monoclinic CaO6Sr2W by r²SCAN with the gap of HSE06, with independent particles -> maximum principal index of refraction at λ = 532 nm 2.06